Computed values

RPBE run on substitutional Ru on the Sc sublattice at the Al3Sc(111)/N-terminated wurtzite AlN(000-1) coincidence interface, area per solute 1.16 nm², supercell with 4:13 surface cells, rotation angle 13.9°, in-plane strains in AlN of 3.2% and 3.2% (remark: the same calculation in r2SCAN missed its lab check; an idealized interface, with no sites tried inside the AlN; the fracture surfaces are metastable; the conductor would break within itself first; includes a transfer of charge that parted faces wouldn't have) finished: Rice-Wang change in cleavage work per impurity atom (negative when embrittling), impurity left on the AlN side of the cleaved interface = 1.54 eV
DFT-PBEsol run on W replacing Al at the coincidence heterointerface of RuAl(110) and the Ti-terminated (111) face of TiN, area per solute 1.64 nm², supercell with 13:21 surface cells, rotation angle 11.3°, in-plane strains in TiN of 1.7% and -1.2% (remark: the same calculation in r2SCAN missed its lab check; an idealized interface, with no sites tried inside the TiN; the conductor would break within itself first) finished: Rice-Wang change in cleavage work per impurity atom (negative when embrittling), impurity left on the RuAl side of the cleaved interface = -0.20 eV
DFT-r2SCAN run on Ru-segregated Mo(110)/wz-AlN(000-1) coincidence interface, N-terminated, area per solute 0.84 nm², supercell with 6:5 surface cells, rotation angle 19.5°, in-plane strains in AlN of 1.4% and -0.6% (remark: this method missed its lab check; an idealized interface, with no sites tried inside the AlN; includes a transfer of charge that parted faces wouldn't have) finished: Rice-Wang change in cleavage work per impurity atom (negative when embrittling), impurity left on the AlN side of the cleaved interface = 0.45 eV, solute-induced change in the work of separation per unit area, with the solute left on the AlN fracture surface = 0.09 J/m^2
RPBE run on Ar at the coincidence interface of Cu(111) with bcc Ta(110), one solute atom per 0.78 nm², matched at 14:10 surface cells, rotated by 10.2°, Ta strained by 3.1% and -2.7% (remark: the same calculation in r2SCAN missed its lab check; an idealized interface, with no sites tried inside the Ta; the conductor would break within itself first) finished: change in ideal work of separation per segregant atom, Rice-Wang thermodynamic model, segregant on the Ta fracture surface (negative if embrittling) = -5.09 eV
RPBE run on Co at the coincidence interface of Ir(111) with N-terminated WC-type TaN(0001), one solute atom per 1.02 nm², matched at 16:13 surface cells, rotated by 13.9°, TaN strained by 2.7% and 2.7% (remark: the same calculation in r2SCAN missed its lab check; an idealized interface, with no sites tried inside the TaN; the fracture surfaces are metastable) finished: Rice-Wang change in cleavage work per impurity atom (negative when embrittling), impurity left on the TaN side of the cleaved interface = 0.47 eV
DFT-PBEsol run on Cu in place of Co at the CoSi(001) (B20)/TaN(0001) (WC-type, Ta-terminated) coincidence interface, area per solute 1.54 nm², supercell with 8:21 surface cells, rotation angle 0°, in-plane strains in TaN of -0.5% and -1.5% (remark: the same calculation in r2SCAN missed its lab check; an idealized interface, with no sites tried inside the TaN; the interface was relaxed in a higher electronic state; the conductor would break within itself first) finished: Rice-Wang change in cleavage work per impurity atom (negative when embrittling), impurity left on the TaN side of the cleaved interface = 0.82 eV
DFT-r2SCAN run on interstitial F at the coincidence interface of tetragonal MoSi2(110) with TiN(001), area per solute 1.06 nm², supercell with 6:12 surface cells, rotation angle 1.7°, in-plane strains in TiN of 2.7% and -3.8% (remark: this method missed its lab check; an idealized interface, with no sites tried inside the TiN) finished: Rice-Wang change in cleavage work per impurity atom (negative when embrittling), impurity left on the TiN side of the cleaved interface = -2.88 eV, solute-induced change in the work of separation per unit area, with the solute left on the TiN fracture surface = -0.43 J/m^2
DFT-r2SCAN run on Ru at the coincidence interface of Mo(110) with Ta-terminated WC-type TaN(0001), one solute atom per 1.05 nm², matched at 15:14 surface cells, rotated by 0.4°, TaN strained by 1.4% and -0.7% (remark: this method missed its lab check; an idealized interface, with no sites tried inside the TaN; the host has moments that may be an artifact) finished: change in ideal work of separation per segregant atom, Rice-Wang thermodynamic model, segregant on the Mo fracture surface (negative if embrittling) = -0.02 eV, Δ(2γ_int), solute on the Mo fracture surface = 0.00 J/m^2
DFT-r2SCAN run on interstitial O at the Al-terminated θ-CuAl2(001)/Ta-terminated WC-type TaN(0001) coincidence interface, area per solute 1.08 nm², supercell with 3:15 surface cells, rotation angle 15°, in-plane strains in TaN of 0.1% and -3.7% (remark: this method missed its lab check; an idealized interface, with no sites tried inside the TaN; the host has moments that may be an artifact; the conductor would break within itself first; the fracture surfaces are metastable) finished: Rice-Wang change in cleavage work per impurity atom (negative when embrittling), impurity left on the TaN side of the cleaved interface = -0.84 eV, solute-induced change in the work of separation per unit area, with the solute left on the TaN fracture surface = -0.12 J/m^2
DFT-r2SCAN run on interstitial N in the Σ11 (113)[1-10] symmetric tilt GB of CaF2-structured NiSi2, A = 0.72 nm² per solute (remark: not checked against measurements; may depend strongly on the coverage; the cut leaves faces that lie above the crystal's plain ones) finished: solute-induced change in the work of separation per solute atom in the Rice-Wang model, lowest-energy site on either fracture surface (negative = embrittling) = -0.54 eV, change in work of separation per unit area (solute at its most stable site on either fracture surface) = -0.12 J/m^2
RPBE run on Ag segregated at the Σ3 (112)[1-10] symmetric tilt grain boundary in fcc Ir, A = 0.72 nm² per solute (remark: only its sign in r2SCAN was checked against measurements) finished: solute-induced change in the work of separation per solute atom in the Rice-Wang model, lowest-energy site on either fracture surface (negative = embrittling) = -1.65 eV
RPBE run on Cr at the Rh/α-Al2O3 coincidence phase boundary, (111) plane of Rh against the Al-terminated (0001) plane of α-Al2O3, area per solute 0.75 nm², supercell with 3:1 surface cells, rotation angle 30°, in-plane strains in Al2O3 of -2.2% and -2.2% (remark: the same calculation in r2SCAN missed its lab check; an idealized interface, with no sites tried inside the Al2O3; the cell's two interfaces act on each other across the thin layer) finished: change in ideal work of separation per segregant atom, Rice-Wang thermodynamic model, segregant on the Rh fracture surface (negative if embrittling) = 0.00 eV
DFT-r2SCAN run on Al substituting for Ni at the coincidence interface of Si-terminated NiSi2(111) with O-terminated α-quartz SiO2(0001), area per solute 0.88 nm², supercell with 7:4 surface cells, rotation angle 19.1°, in-plane strains in SiO2 of 2.4% and 2.4% (remark: this method missed its lab check; an idealized interface, with no sites tried inside the SiO2; the partner has distorted; the conductor would break within itself first; the bare oxygen-rich face may have a lower form) finished: Rice-Wang change in cleavage work per impurity atom (negative when embrittling), impurity left on the NiSi2 side of the cleaved interface = -1.40 eV, solute-induced change in the work of separation per unit area, with the solute left on the NiSi2 fracture surface = -0.26 J/m^2
DFT-r2SCAN run on Pt segregated at the Σ3 (112)[1-10] symmetric tilt grain boundary in fcc Rh, A = 0.71 nm² per solute (remark: only its sign was checked against measurements) finished: solute-induced change in the work of separation per solute atom in the Rice-Wang model, lowest-energy site on either fracture surface (negative = embrittling) = -0.27 eV, change in work of separation per unit area (solute at its most stable site on either fracture surface) = -0.06 J/m^2
DFT-PBEsol run on fluorine solute at the Σ7 CSL symmetric tilt boundary (321)[-111] in fcc copper, A = 0.96 nm² per solute (remark: only its sign in r2SCAN was checked against measurements) finished: solute-induced change in the work of separation per solute atom in the Rice-Wang model, lowest-energy site on either fracture surface (negative = embrittling) = -1.83 eV
DFT-r2SCAN run on interfacial Hf in Mo(110)/bcc Ta(110) matched in a coincidence cell, areal solute density 1/0.63 nm⁻², commensurate 9:8 surface cells, θ = 19.5°, ε(Ta) = 1.1%, 1.1% (remark: this method missed its lab check; an idealized interface, with no sites tried inside the Ta; an atom of the conductor has entered the other material) finished: change in ideal work of separation per segregant atom, Rice-Wang thermodynamic model, segregant on the Ta fracture surface (negative if embrittling) = 1.00 eV, Δ(2γ_int), solute on the Ta fracture surface = 0.25 J/m^2
DFT-r2SCAN run on Rh-decorated bcc Mo Σ3(110) twist GB, A = 0.84 nm² per solute (remark: only its sign was checked against measurements) finished: Rice-Wang change in work of separation per solute atom, solute left in its as-cleaved position (negative if embrittling) = -0.42 eV, change in work of separation per unit area (solute left in its as-cleaved position) = -0.08 J/m^2
DFT-PBEsol run on Sc-site Ru at the commensurate Al3Sc(111)/TiN(111) heterointerface, Ti-terminated on the TiN side, area per solute 0.87 nm², supercell with 1:4 surface cells, rotation angle 0°, in-plane strains in TiN of -3.4% and -3.4% (remark: the same calculation in r2SCAN missed its lab check; an idealized interface, with no sites tried inside the TiN; the conductor would break within itself first) finished: Rice-Wang change in cleavage work per impurity atom (negative when embrittling), impurity left on the Al3Sc side of the cleaved interface = 0.13 eV
DFT-r2SCAN run on B substituting for Si at the coincidence interface of C54 TiSi2(001) with N-terminated TiN(111), one solute atom per 1.38 nm², matched at 7:19 surface cells, rotated by 4.2°, TiN strained by -3.1% and -3.6%, with a the shortest axis and c the longest (remark: this method missed its lab check; an idealized interface, with no sites tried inside the TiN; may depend strongly on the coverage; the host has moments that may be an artifact; the conductor would break within itself first; the fracture surfaces are metastable) finished: Rice-Wang change in cleavage work per impurity atom (negative when embrittling), impurity left on the TiSi2 side of the cleaved interface = -0.05 eV, solute-induced change in the work of separation per unit area, with the solute left on the TiSi2 fracture surface = -0.01 J/m^2
DFT-PBEsol run on Ar at the Σ7 (21-30)[0001] symmetric tilt grain boundary in hcp Ru, one solute atom per 0.61 nm² (remark: only its sign in r2SCAN was checked against measurements; the host has moments that may be an artifact) finished: Rice-Wang change in work of separation per solute atom, solute left in its as-cleaved position (negative if embrittling) = -4.68 eV
DFT-PBEsol run on Mn at the coincidence-site interface joining Mo(110) to TiN(001), area per solute 0.84 nm², supercell with 12:10 surface cells, rotation angle 26.2°, in-plane strains in TiN of -1.9% and -4.1% (remark: the same calculation in r2SCAN missed its lab check; an idealized interface, with no sites tried inside the TiN; the fracture surfaces are metastable) finished: change in ideal work of separation per segregant atom, Rice-Wang thermodynamic model, segregant on the Mo fracture surface (negative if embrittling) = -0.27 eV
rev-vdW-DF2 run on Mg at the coherent Cu(111)–2 ML h-BN interface, area per solute 0.66 nm², supercell with 1:1 surface cells, rotation angle 0°, in-plane strains in BN of 0.7% and 0.7% (remark: the same calculation in r2SCAN missed its lab check; an idealized interface, with no sites tried inside the BN; includes a transfer of charge that parted faces wouldn't have) finished: Rice-Wang change in cleavage work per impurity atom (negative when embrittling), impurity left on the BN side of the cleaved interface = 1.80 eV
DFT-r2SCAN run on NiSi2(111)/TiN(111) coincidence interface with Si and N terminations respectively, Cu on a Si site, area per solute 0.88 nm², supercell with 7:12 surface cells, rotation angle 10.9°, in-plane strains in TiN of -2.8% and -2.8% (remark: this method missed its lab check; an idealized interface, with no sites tried inside the TiN; the conductor would break within itself first; the fracture surfaces are metastable) finished: Rice-Wang change in cleavage work per impurity atom (negative when embrittling), impurity left on the NiSi2 side of the cleaved interface = -0.53 eV, solute-induced change in the work of separation per unit area, with the solute left on the NiSi2 fracture surface = -0.10 J/m^2
RPBE run on Mo at the Rh(111)/TaN(0001) coincidence interface with N-terminated WC-type TaN, area per solute 1.00 nm², supercell with 16:13 surface cells, rotation angle 13.9°, in-plane strains in TaN of 1.5% and 1.5% (remark: the same calculation in r2SCAN missed its lab check; an idealized interface, with no sites tried inside the TaN; the fracture surfaces are metastable) finished: change in ideal work of separation per segregant atom, Rice-Wang thermodynamic model, segregant on the Rh fracture surface (negative if embrittling) = -0.02 eV